crystal & space group & system & method & remark & result \\
\hline
monoclinic AlGaS$_{2}$Se & Cm & - & rSCAN & doubtful & electron effective mass 0.26 m0 \\
rhombohedral SnRh$_{2}$Ba & R$\bar{3}$m & - & SCAN+rVV10 & - & formation enthalpy -0.5 eV per atom \\
tetragonal SnZn$_{2}$Ti & P4/mmm & - & PBEsol & - & elastic Debye temperature θ$_{D}$ 378.1 K \\
hexagonal InKO$_{2}$ & P6$_{3}$/mmc & under biaxial strain of +1% in the (11$\bar{2}$0) plane & N12 & without LO-TO splitting & highest Γ-point phonon frequency 497 cm-1 \\
orthorhombic SnGe$_{2}$ & Pnnm & - & HSE12s & - & calculated band gap 0.0 eV \\
tetragonal Ga$_{3}$BP$_{4}$ & P$\bar{4}$m2 & under biaxial strain of +0.75% in the (001) plane & HSE06 & - & calculated min. direct gap 1.369 eV; strain energy 1.137 meV/atom; average in-plane stress (tensile positive) 1.341 GPa \\
orthorhombic CdAg$_{2}$SiS$_{2}$Se$_{2}$ & Fmm2 & - & PET-OMAD-S (machine-learned potential) & - & formation enthalpy -0.4 eV per atom \\
Cd3Zn3S2Te4 & Cm & - & LC-ωPBE & - & calculated band gap 5.9 eV \\
Ga4AlP5 & Imm2 & - & r²SCAN & - & formation enthalpy -0.6 eV per atom \\
Sr2AlAsO6 & Fm-3m & - & HSE03 & - & calculated min. direct gap 2.983 eV \\
monoclinic Sn$_{2}$ZnPb$_{3}$S$_{6}$ & C2/m & at the lattice parameters of Pb$_{3}$CdSn$_{2}$S$_{6}$ & PBEsol+U & - & calculated band gap 0.4 eV \\
trigonal ZnMgSe$_{2}$ & P3m1 & - & LDA & - & formation enthalpy -0.9 eV per atom \\
AgTaF6 & P42/mcm & - & GW (G0W0@HSE06) & - & calculated band gap 7.8 eV \\
trigonal AlInBaGe$_{2}$ & P3m1 & - & rev-vdW-DF2 & - & calculated band gap 0.0 eV \\
ordered ZrS0.5Se0.5Te & Pm, #6 & - & optB88-vdW & - & atomic volume 28 Å^3/atom \\
trigonal ZnCd$_{2}$Te$_{3}$ & P3m1 & under biaxial strain of +1% in the (0001) plane & HSE06 & - & a 4.583 Å; unit cell dimension c 11.09 Å; density 5.539 g/cc; mean nearest-neighbour (NN) spacing 2.760 Å; shortest center-to-vertex distance in the Zn coordination polyhedron 2.663 Å; distance from Zn to its farthest first-shell neighbor 2.757 Å \\